First-principles data

1. monoclinic WMoGe₂Si₂ in C2/m, No. 12: r²SCAN density of states within about 0.2 eV of the Fermi energy 0.109 states/eV per atom
2. tetragonal Na₂Au in I4/mcm, No. 140: r2SCAN+SOC density of states within about 0.2 eV of the Fermi energy 0.276 states/eV per atom
3. C14 Laves phase Mg₂Cu₃Si, (101̄0) facet, 12.9 Å thick film: GGA-PBEsol density of states within about 0.2 eV of the Fermi energy 0.296 states/eV per atom
4. monoclinic TiTaGe₂Si₂ in C2, No. 5: GGA-PBE density of states within about 0.2 eV of the Fermi energy 0.283 states/eV per atom
5. C54 titanium disilicide, (001) facet, 6.4 Å thick film: PBE+rVV10L density of states within about 0.2 eV of the Fermi energy 0.926 states/eV per atom
6. trigonal dichromium carbide in P3̄m1, No. 164, (101̄0) facet, 12.1 Å thick film: GGA-PBEsol (remark: doubtful) density of states within about 0.2 eV of the Fermi energy 0.921 states/eV per atom
7. orthorhombic dicalcium cuprate in Immm, No. 71, (010) facet, 3.8 Å thick film: revPBE density of states within about 0.2 eV of the Fermi energy 0.616 states/eV per atom
8. TiCrC2 in R-3m, (11-20) surface, 4.4 Å film: GGA-PBEsol (remark: doubtful) density of states within about 0.2 eV of the Fermi energy 0.593 states/eV per atom
9. AuGa₂, (111) slab, ~14 Å thick, outermost Ga replaced by Sn: GGA-PBE density of states within about 0.2 eV of the Fermi energy 0.330 states/eV per atom
10. rhombohedral CaGeSi in R3m, No. 160: r²SCAN density of states within about 0.2 eV of the Fermi energy 0.155 states/eV per atom, average vF 4.173 10⁵ m/s
11. FeB-type TiSi in Pnma, (001) surface, 4.9 Å film: rev-vdW-DF2 density of states within about 0.2 eV of the Fermi energy 1.181 states/eV per atom
12. hexagonal Pb₂CGe in P6₃mc, No. 186: GGA-PBE density of states within about 0.2 eV of the Fermi energy 0.406 states/eV per atom
13. TiWC in P3m1, (11-20) surface, 4.5 Å film: GGA-PBEsol density of states within about 0.2 eV of the Fermi energy 0.776 states/eV per atom
14. CoAgAs4 in P21/c, (010) surface, 12.0 Å film: GGA-PBEsol density of states within about 0.2 eV of the Fermi energy 0.379 states/eV per atom
15. black arsenic, 2D slab, thickness of 3 layers: LDA density of states within about 0.2 eV of the Fermi energy 0.077 states/eV per atom
16. β-brass (CuZn) in Pm-3m, (110) surface, 12.4 Å film: PBE+D3(BJ) density of states within about 0.2 eV of the Fermi energy 0.280 states/eV per atom
17. orthorhombic CoPd₂Ni₃ in Amm2, No. 38, (010) facet, 3.7 Å thick film: WC density of states within about 0.2 eV of the Fermi energy 1.570 states/eV per atom, spin polarization P close to the Fermi level -76.77 %, max. atomic spin moment ms 2.083 μB
18. iridium(IV) oxide, (100) slab, ~11 Å thick, outermost O replaced by Se: GGA-PBE density of states within about 0.2 eV of the Fermi energy 0.683 states/eV per atom
19. orthorhombic W₃Ag in Cmmm, No. 65: PW91 density of states within about 0.2 eV of the Fermi energy 0.602 states/eV per atom, average vF 5.518 10⁵ m/s
20. Ti2CN in R-3m, (10-10) surface, 4.3 Å film: GGA-PBE density of states within about 0.2 eV of the Fermi energy 0.550 states/eV per atom
21. cubic NiCuSi in F4̄3m, No. 216, (110) facet, 5.7 Å thick film: revPBE density of states within about 0.2 eV of the Fermi energy 0.614 states/eV per atom
22. Zn, (10-10) film, about 11 Å thick: GGA-PBEsol density of states within about 0.2 eV of the Fermi energy 0.279 states/eV per atom
23. orthorhombic Sr₃Fe₂O₅ in Immm, No. 71, (010) facet, 5.7 Å thick film: GGA-PBEsol density of states within about 0.2 eV of the Fermi energy 0.452 states/eV per atom, spin polarization P close to the Fermi level -46.72 %, max. atomic spin moment ms 2.852 μB
24. tetragonal copper monoxide in P4₂/mmc, No. 131, (101) facet, 5.1 Å thick film: LDA density of states within about 0.2 eV of the Fermi energy 0.714 states/eV per atom